Simulation summary

formula  method  remark  work function before O2 adsorption [eV]
O2 on O-precovered 1 ML Os/Ni(111) (3/4 ML O, +7% strain)  BEEF-vdW (Quantum ESPRESSO)  may be unconverged  6.39